Computed values

- SiF/Rh(100): rev-vdW-DF2 nearest-neighbour Si_ads–Rh_surf distance 2.38 Å, length of the F–Si bond in the adsorbed state 1.61 Å
- SiH2Cl adsorbed on Si-terminated MnP-type RhSi(011) (axes b < a < c) precovered with 4.4 CH2CHCH2 per nm², lateral cell area: 1.58 nm²: rev-vdW-DF2 (remark: the layer rearranges into a higher form than its reference, and a lower one may exist) nearest-neighbour Si_ads–Rh_surf distance 2.29 Å, nearest-neighbour H_ads–Rh_surf distance 1.80 Å, nearest-neighbour Cl_ads–Si_surf distance 2.49 Å, largest Si-H bond length inside the adsorbate 1.64 Å, length of the Si–Cl bond in the adsorbed state 2.26 Å